Q: What does LAK on r²SCAN geometries give for an O atom (bonded to 1 Ga and 2 Zn; 3.41 Å from the defect) at interstitial H (charge -1; as H on metal; nearest metals Ga at 1.6 Å, Zn at 2.0 Å, Zn at 2.4 Å, Ga at 3.1 Å and Zn at 3.1 Å) in amorphous phase of InGaZnO$_{4}$ (3 K/ps quench) (remark: such values missed their lab check; a learned potential made the glass; usually not the lowest form at this charge)?
A: The electric quadrupole coupling constant C_Q of the O-17 nucleus is -3.74 MHz.